Simulation summary

hydroxylated monoclinic HfO2(-111), with 2.3 terminal OH and 2.3 bridging OH per nm², band of the Si-O stretch of O bonded to Hf and Si (one mode per cell) at the reacting site after the step O-H* + SiCl4 → O-SiCl3* + HCl, 1.3 nm² cell by rev-vdW-DF2 (remark: not checked against measurements; the product may have lower forms) -> infrared intensity I⊥ (per cell, field perpendicular to the surface plane) 72 km/mol
Ga-substituted m-phase Hf₀.₅Zr₀.₅O₂ (P21/c) with a Ga cation fraction of 12.5% and a compensating O-vacancy fraction of 3.12%, epitaxially strained to the (111) plane of the polar phase at 0% biaxial strain, in its own lowest-energy orientation, single Hf₁₄Zr₁₄Ga₄O₆₂ SQS by r2SCAN+rVV10 (remark: the monoclinic phase is strongly distorted) -> mean of the two in-plane normal stresses (positive in tension) 4.3 GPa
aqueous cleavage of the Si-P bond of SiH2(OH)-PH2 (a cluster model of phosphorus-doped silicon) by water (helped by NH3), 3 additional explicit water molecules, 1 M etchant, associative mechanism by PBE0-D3(BJ)/SMD//B3LYP-D4 (remark: this method missed its lab check) -> Gibbs energy ΔG of the post-reactive complex relative to the reactants at infinite separation (25 °C) -50.4 kJ mol⁻¹
the reaction SiH3Cl* → SiH3* + Cl* on Si-terminated tetragonal MoSi2(112) precovered with 6.5 Br per nm², 1.24 nm² cell by harmonic transition-state theory on rev-vdW-DF2 (remark: this method missed its lab check on clean surfaces' barriers; the surface itself rearranges; the layer has a lower arrangement that the search missed; the barrier may be too high, as the path starts above the reactants' lowest state; the layer rearranges into a higher form than its reference, and a lower one may exist) -> lg(k_fwd/s⁻¹) at 200 °C -9.4, lg(k_fwd/s⁻¹) at 300 °C -5.7, lg(k_fwd/s⁻¹) at 400 °C -3.1
oxidation of the Si–H bond of SiF₃-H in aqueous H₂O₂/NH₃ solution, explicit solvation +3 H2O, 1 M etchant, components pre-bound, alternative to the lowest path located, stepwise oxidation by ωB97M-V/C-PCM//B3LYP-D4 (remark: this method missed its lab check; rough, as a constrained structure stands in for a saddle; probably too high, as this functional overestimates saddles with a long O-O bond) -> effective activation Gibbs energy at 25 °C (maximum rise above the lowest preceding minimum, reactants included) 88.8 kJ mol⁻¹
AlN, Zn atom occupying an Al lattice site neighboring an O atom occupying a N lattice site, charge 0, atom: Al with 1 O at 1.87 Å and 3 N at 1.87 to 1.88 Å, 1.9 Å from the defect by HSE06 ΔSCF on r2SCAN geometries (remark: such values missed their lab check, which had only other elements) -> Al 2p XPS chemical shift relative to the defect-free host 0.62 eV
Cl diffusion along the coincidence interface of Cu(111) with Ru(0001), matched at 13:12 surface cells, rotated by 16.1°, Ru strained by -2.7% and -2.7% by RPBE (remark: the same calculation in r2SCAN missed its lab check; an idealized interface) -> E_seg relative to the most stable bulk Cu site (negative = bound) -0.42 eV
α-Al₂O₃ (R3̄c), Zn atom occupying an Al lattice site neighboring an Y atom occupying an Al lattice site, charge +2, spin 3/2, about C1 symmetry, nucleus: Zn with 4 O at 1.88 to 2.05 Å, part of the defect, 2.49 Å from the atom with the most spin by PBEsol on HSE06 geometries (remark: the ground state is unsure) -> ⁶⁷Zn quadrupolar coupling constant CQ 30.4 MHz, Voronoi spin population of the atom 0.065 electrons
single Ga atom on free-standing ML 1H-WS₂ with an in-plane S divacancy, both vacancies in the top face at adjacent sites, transition-state structure for through-plane migration across the sheet by r2SCAN+rVV10 -> vertical displacement from the sheet midplane, upward positive 0.15 Å, Ga Bader charge 0.25 e, Hirshfeld magnetic moment of Ga 0.03 μB, total spin moment M_tot 1 μB, minimum Ga–S separation 2.36 Å, minimum Ga–W separation 2.40 Å
α-quartz SiO2(10-10) with 7.6 vicinal silanols per nm², surface O atom (bonded to Si, and to O of the adsorbate; 2.2 Å below the adsorbate-free surface's top heavy atom) beside adsorbed atomic O, coverage 0.76 per nm² by r2SCAN ΔSCF on r2SCAN+rVV10 geometries (remark: its lab check passed, but had no case like this; at best metastable, as a reacted form is lower; a bond of the surface opens) -> O 1s core-level shift excluding final-state screening, relative to the same line of the substrate 1.39 eV
gas-phase reaction NiF2 + H2 → NiHF + HF by transition-state theory on CCSD(T)//PBE0-D3(BJ) (remark: not checked against measurements; the saddle lies below the separated products; the program warned about an electronic state; a large T1 diagnostic; oxidative addition wasn't searched) -> log10 of the pseudo-first-order rate constant in s⁻¹ at 100 Pa of co-reactant and 200 °C -4.4, log10 of the pseudo-first-order rate constant in s⁻¹ at 100 Pa of co-reactant and 300 °C -2.8, log10 of the pseudo-first-order rate constant in s⁻¹ at 100 Pa of co-reactant and 400 °C -1.6
amorphous indium-zinc oxide (1:1 In:Zn), O atom (neighbours In at 2.05 Å (which has 4 O), In at 2.06 Å (5 O), In at 2.15 Å (6 O); 3.3 Å from the defect) at an O vacancy (charge +2; the missing O was bonded to 4 In; nearest metals In at 2.3 Å, In at 2.5 Å, In at 2.7 Å, In at 2.8 Å and Zn at 3.1 Å), 1 eV smearing, energy calibration from the experimental ZnO peak position by r2SCAN with a full core hole (remark: such values missed their lab check; a learned potential made the glass; includes a lasting rearrangement of the glass) -> X-ray absorption onset E_onset at the O K edge (0.25 Mb criterion) 530.92 eV, centroid energy of the O K-edge absorption spectrum between 528 and 548 eV 538.08 eV, energy of the 1st of 4 peaks in the oxygen K-edge X-ray absorption spectrum 532.9 eV, position of the 2nd of 4 oxygen K-edge absorption peaks 537.8 eV, O K-edge absorption peak energy (3rd of 4 peaks) 539.4 eV, photon energy of the 4th of 4 absorption maxima at the oxygen K edge 543.9 eV